Computed values

Q: What does PET-MAD-S 1.6 (machine-learned potential) give for In3PSb2 (space group I-4m2) (remark: without LO-TO splitting)?
A: The highest optical phonon frequency at Γ is 275 1/cm.

Task: estimate the r2SCAN result for Ca3AsBr3 (space group Pm-3m) (remark: without LO-TO splitting).
Answer: highest optical phonon frequency at Γ 197 1/cm

Q: What does r2SCAN give for La3SnO (space group Pm-3m) (+1.6% biaxial strain in the (001) plane) (remark: without LO-TO splitting)?
A: The highest optical phonon frequency at Γ is 344 1/cm.

Q: What does r2SCAN give for In4AlAs3Sb2 (space group R3m) (-0.75% biaxial strain in the (0001) plane) (remark: without LO-TO splitting)?
A: The highest optical phonon frequency at Γ is 319 1/cm.

Q: What does SevenNet-0 (machine-learned potential) give for Ca2LiO2Br (space group R-3m) (remark: without LO-TO splitting)?
A: The highest optical phonon frequency at Γ is 755 1/cm.

Q: What does r2SCAN+D3(BJ) give for ordered MgGe0.5Si0.5N2 (space group I-4) (remark: without LO-TO splitting)?
A: The highest optical phonon frequency at Γ is 836 1/cm.

Q: What does MACE-MPA-0 (machine-learned potential) give for TaFe2Rh (space group I4/mmm) (remark: without LO-TO splitting)?
A: The highest optical phonon frequency at Γ is 181 1/cm.

Q: What does HSE06 give for orthorhombic PtSi (space group Pnma) (+4.5% shear strain between [010] and [100]) (remark: without LO-TO splitting)?
A: The highest optical phonon frequency at Γ is 422 1/cm.